formula  symmetry  case  method  result
molybdenum (Mo)  Im-3m  Pt_Mo at a ⟨100⟩-type edge dislocation, slip vector ⟨100⟩ on (011), line sense along ⟨011⟩, one defect per 8.9 Å of dislocation length  PBEsol  distance between Pt and its closest neighboring atom at the core 2.58 Å; Löwdin charge on Pt at the dislocation core 0.37 e; distance r from the core center, most stable site 1.7 Å; excess Voronoi volume of its most stable site in the clean dislocation core -6.2 %
cobalt (Co)  P6_3/mmc  Pt at an Co lattice site, (0001)⟨11-20⟩ edge dislocation,, Burgers vector b = 1/3⟨11-20⟩, dislocation line ∥ ⟨1-100⟩, glide plane (0001), defect spacing along the line 8.7 Å  RPBE  distance between Pt and its closest neighboring atom at the core 2.53 Å; Löwdin charge on Pt at the dislocation core -0.02 e; Hirshfeld magnetic moment of Pt at the dislocation core 0.32 μ_B; distance r from the core center, most stable site 4.3 Å; excess Voronoi volume of its most stable site in the clean dislocation core 6.7 %